Simulation summary

Si3N4 on polar GaN surfaces, N atom (bonded to 3 Si at 1.66 to 1.85 Å; 1.7 Å from the defect's centre; 3.6 Å into the amorphous Si3N4 from the interface at the N face (000-1) of GaN) at a Si dangling bond (backed by three N) (charge +1; 4.9 Å into the amorphous Si3N4 from the interface at the N face (000-1) of GaN) in a stack; PBEsol ΔSCF on HSE06 geometries (remark: atoms' shifts narrowly missed their lab check; one small model of the interface; includes this model's interface dipole); shift in the nitrogen 1s core-electron binding energy from its mean inside the pristine GaN 1.02 eV; initial-state contribution to the N 1s core-level shift relative to the mean line position inside defect-free GaN 0.32 eV; ΔEB(N 1s), final-state component, referred to the average line inside the GaN in the defect-free structure 0.70 eV
OH-terminated α-cristobalite SiO2(101) with 4.9 single Si-OH groups per nm², band of the skeletal bend at C bonded to three C and Ru (mixed with the symmetric Ru-C stretch of C bonded to three C and Ru; C-C stretch of CH3 bonded to C; the 2nd highest in wavenumber of 4 such; one mode per cell) at the reacting site after the step O-H* + Ru(EtCp)(dmpd) → O-Ru(dmpd)* + EtCpH (dmpd = 2,4-dimethylpentadienyl), 1.6 nm² cell; DFT-PBEsol (remark: such values missed their lab check in r2SCAN+rVV10; the product may have lower forms); band position (harmonic approximation) 600 cm^-1
HfO2 (Pca21), Sc on Hf's site next to Si on Hf's site, charge 0, spin 1/2, about C1 symmetry, nucleus: Hf with 7 O at 2.05 to 2.37 Å, 3.57 Å from the atom with the most spin; DFT-HSE06 (remark: a lower, rearranged state exists; the electron may be partly the host's own; the isotropic part lacks core polarization); hafnium-177 hyperfine interaction tensor eigenvalue closest to zero -3.82 MHz; ¹⁷⁷Hf HFC principal value Aii (second largest in magnitude) -4.10 MHz; largest-magnitude principal value of the ¹⁷⁷Hf hyperfine tensor -4.30 MHz
ordered In0.5Al0.5P (P-4m2), Ta replacing In; r²SCAN with HSE06 band edges; q_max (stable charge states) 2 e; lowest stable defect charge state 0.00 e
WCl6(ads) → WCl5(ads) + Cl(ads) on tetragonal WSi2(112) (Si termination, Cl precoverage 6.4 nm⁻²), 1.24 nm² cell; harmonic transition-state theory on r²SCAN+rVV10//rev-vdW-DF2 (remark: the same calculation in rev-vdW-DF2 missed its lab check on clean surfaces' barriers; the layer has a lower arrangement that the search missed; the barrier may be too high, as the path starts above the reactants' lowest state; the surface itself rearranges; the layer rearranges into a higher form than its reference, and a lower one may exist; may include a further rebuilding of the surface; any barrier to entering the layer is left out; may be too fast, as any rise to the separated fragments isn't counted); log10 γ (reaction probability per gas-phase collision with the surface, no blocking by the layer, 300 °C) -0.1
amorphous In-Ga-Zn oxide (In:Ga:Zn = 2:1:3), O atom (bonded to 2 In and 2 Zn; 2.93 Å from the defect) at an O vacancy holding one H (charge +1; as H on metal; the missing O was bonded to 1 In, 1 Ga and 1 Zn; nearest metals Zn at 1.9 Å, In at 2.2 Å, In at 3.0 Å, Zn at 3.1 Å and Zn at 3.1 Å); DFT-r2SCAN (remark: such values missed their lab check; a learned potential made the glass; includes a lasting rearrangement of the glass); ¹⁷O C_Q 3.11 MHz; ηQ 0.83
LiNbO3-type lithium tantalate, Re replacing Li; DFT-r2SCAN (remark: this charge state isn't settled); nearest-neighbour Re–O distance, charge state +3 2.03 Å; off-center distance of the Re dopant, charge state +3 0.20 Å; nearest-neighbour Re–O distance, charge state +2 2.07 Å; off-center distance of the Re dopant, charge state +2 0.38 Å; nearest-neighbour Re–O distance, charge state 0 2.14 Å; off-center distance of the Re dopant, charge state 0 0.47 Å
3C-silicon carbide (F-43m), Sn replacing C, charge +2, 2 unpaired electrons, no free-carrier scattering, 1e20 defects/cm³; HSE06 (partly with r²SCAN force constants) + T-matrix and Boltzmann transport (remark: the same calculation in r2SCAN missed its lab check on dopants that give free carriers; the defect's scattering is probably a little low; leaves out scattering by the defect's spin or reorientation; may not be converged in the phonon mesh; rough, as its electronic state depends on the k-points); κL reduction at 300 K 72 %; increase in inverse thermal conductivity at 300 K 4.7 m K/kW
amorphous gallium-zinc oxide (2:1 Ga:Zn), O atom (bonded to 2 Ga and 1 Zn; 2.92 Å from the defect) at an O vacancy holding one H (charge -1; as H on metal; the missing O was bonded to 2 Ga and 1 Zn; nearest metals Ga at 1.4 Å, Zn at 1.8 Å, Ga at 2.2 Å, Ga at 3.1 Å and Ga at 3.2 Å); DFT-r2SCAN (remark: not checked against measurements; a learned potential made the glass; metals trap two of the electrons; without the cell's charged background, about 0.2 eV higher per unit of positive charge; with the core hole its sign may differ); O 1s BE shift (initial state only) vs. mean O BE of the defect-free film -0.32 eV; O 1s BE shift (initial state only, same atom, defective minus pristine) 0.01 eV
Cl-covered Si(001)-2×1, band of the symmetric Si-Cl stretch of Cl bonded to Si (mixed with the Si-Si stretch of Si bonded to three Cl and Si; motion of the slab's own bonds; one mode per cell) at the reacting site after the step SiCl2(g) + Cl* → SiCl3* (at a surface Si atom), 2.4 nm² cell; rev-vdW-DF2 (remark: not checked against measurements; the product may have lower forms; less sure, as it couples to atoms that were held); infrared intensity I⊥ (per cell, field perpendicular to the surface plane) 3.0 km/mol
amorphous phase of Ga2O3, one Ne atom, at one cell's bottleneck, in a ring of 4 Ga and 4 O atoms, centred 1.59 Å from the nearest atom of the undisturbed glass, closest contact Ne to O 2.20 Å; PBE0-D3(BJ) on r²SCAN+rVV10 geometries (remark: not checked against measurements; a learned potential made the glass); ETS − E_gas for permeation (TS: highest point of the easiest path through the glass, gas: free-gas reference state) 2.67 eV; diffusion barrier (highest point on the lowest-barrier path through the glass, relative to the lowest-energy site) 2.45 eV
fluorinated wz-ZnO(10-10), 11.9 F nm⁻², ligand transfer F* + Al(CH3)3 → CH3* + AlF(CH3)2, which hands CH3 to a top Zn atom (originally bonded to 4 F and 1 O), 1.34 nm² cell; HSE06-D3(BJ)//r²SCAN+rVV10 (remark: r2SCAN+rVV10 missed its lab check on barriers; a higher saddle may lie on the way; a lower path may exist; a more strongly bound state lies off this path; the saddle may be that of another motion; the surface is metastable, as it has a lower form); effective activation energy Ea,eff (largest uphill climb from any state to a later one, desorption included) 1.48 eV
BN (boron nitride) (F-43m), Mg replacing B complexed with a vacancy on the N sublattice, charge +1, spin 1/2, about C3v symmetry, nucleus: B with 4 N at 1.54 to 1.61 Å, 2.37 Å from the atom with the most spin, mean of 6 alike; r²SCAN on HSE06 geometries (remark: in a test radical the isotropic part was over 25% off the all-electron value); ¹¹B Fermi contact term A_iso 6.03 MHz; b(¹¹B) (A∥ = a + 2b) 1.02 MHz
NiSi (nickel monosilicide) (Pnma), Ge replacing Si, MnP type structure, 96-site supercell; DFT-r2SCAN (remark: so small an offset may be numerical); offset Δr(Ge) from the lattice site 0.03 Å
aqueous Si(OH)2F-OSiH3 + H3PO4 + H3O⁺ reaction (Si–O cleavage, SiO2 cluster model), 3 further explicit waters, etchant at 1 mol/L, its parts already together, associative path; ωB97M-V/SMD//B3LYP-D4 (remark: this method missed its lab check); Eel(product complex) − Eel(separated reactants) -38.5 kJ mol⁻¹
alpha-alumina (R-3c), C replacing Al, net spin 1 μB at charge +2 and 0 μB at charge +1; HISS + one-dimensional multiphonon theory with HSE06 coupling (remark: such values missed their lab check badly, and real capture can be far faster); direct MPE hole capture cross section at 300 K (initial charge +1) 1.9e-18 cm²